Formula  Case  Theory  Remark  Thermochemical threshold energy at 0 K [eV]
the gas-phase dissociative electron attachment e⁻ + PH2(OMe) → PH2 + OCH3⁻  -  r2SCAN-D4//ωB97X-D3(BJ)  not checked against measurements  1.66
gas-phase ion-pair formation e⁻ + MgCl(OiPr) → MgCl⁻ + OiPr⁺ (rearranged) + e⁻  -  r2SCAN-D4//ωB97X-D3(BJ)  not checked against measurements  8.14
gas-phase dissociative ionization e⁻ + Sb(OMe) → Sb⁺ + OCH3 + 2 e⁻  -  PBE0-D3(BJ)//ωB97X-D3(BJ)  not checked against measurements; an atom's spin-orbit lowering may be too small  11.12
gas-phase ion-pair formation e⁻ + NiCl2(cod) → NiCl2⁻ + cod⁺ + e⁻  cod: 1,5-cyclooctadiene  B2GP-PLYP-D3(BJ)//ωB97X-D3(BJ)  not checked against measurements  6.39
gas-phase electron-impact dissociative ionization AlCl(NH2) + e⁻ → NH2⁺ + AlCl + 2e⁻  -  r2SCAN-D4//ωB97X-D3(BJ)  not checked against measurements  13.73
gas-phase dissociative ionization e⁻ + Sn(OH)(acac) → Sn(acac)⁺ + OH + 2 e⁻  acac: acetylacetonato  ωB97M-V//ωB97X-D3(BJ)  not checked against measurements  9.69
NH2⁻ + Zr(NH2)3 fragmentation channel in DEA to gaseous Zr(NH2)4  -  PBE0-D3(BJ)//ωB97X-D3(BJ)  not checked against measurements  3.56
gas-phase dissociative electron attachment e⁻ + Nb(NEt2) → Nb + NEt2⁻  -  CCSD(T)//ωB97X-D3(BJ)  not checked against measurements  2.82
gas-phase dissociative electron attachment e⁻ + HfPh(OMe)3 → Hf(OMe)3⁻ + Ph  -  r2SCAN-D4//ωB97X-D3(BJ)  not checked against measurements  3.34
gas-phase dissociative electron attachment e⁻ + GeCl3(NEt2) → GeCl3 + NEt2⁻  -  r2SCAN-D4//ωB97X-D3(BJ)  not checked against measurements  2.11
gas-phase electron-impact dissociative ionization e + RhOCl → RhCl⁺ + O + 2e  -  r2SCAN-D4//ωB97X-D3(BJ)  not checked against measurements  13.09
gas-phase ion-pair formation e⁻ + SnMe2(NH2) → SnMe(NH2)⁺ + CH3⁻ + e⁻  -  B2GP-PLYP-D3(BJ)//ωB97X-D3(BJ)  not checked against measurements  9.18
gas-phase dissociative ionization e⁻ + BMe2(NHtBu) → BMe(NHtBu)⁺ + CH3 + 2 e⁻  -  B2GP-PLYP-D3(BJ)//ωB97X-D3(BJ)  not checked against measurements  9.71
dipolar dissociation (DD) channel e⁻ + SnCl2(NH2)2 → Cl⁻ + [SnCl(NH2)2]⁺ + e⁻ (gas phase)  -  B2GP-PLYP-D3(BJ)//ωB97X-D3(BJ)  not checked against measurements  7.50
dissociative attachment (e + OH → O + H⁻, gas phase)  -  B2GP-PLYP-D3(BJ)//ωB97X-D3(BJ)  not checked against measurements  3.76
gas-phase dissociative electron attachment e⁻ + MeC≡CMe → CH3CC + CH3⁻  parent molecule: 2-butyne  CCSD(T)//ωB97X-D3(BJ)  not checked against measurements  5.30